Simulation summary

Formula & Space group & System & Functional & Theoretical electronic band gap [eV] \\
\hline
CdZn3Se2Te2 & Pm & -2.4% biaxial strain in the (010) plane & DFT (PBEsol) & 0.56 \\
B3PAsSb & P3m1 & +1.6% uniaxial strain along [0001] & DFT (PBEsol) & 0.34 \\